Calculated properties

rhombohedral Ba<sub>2</sub>RhAu in R3m, rhombohedral was studied in LDA, where its density of states within about 0.2 eV of the Fermi level equals 0.855 states/eV per atom. Within BLYP, trigonal VTaSiC<sub>3</sub> in P3m1, trigonal is found to have a density of states within about 0.2 eV of the Fermi level of 0.473 states/eV per atom.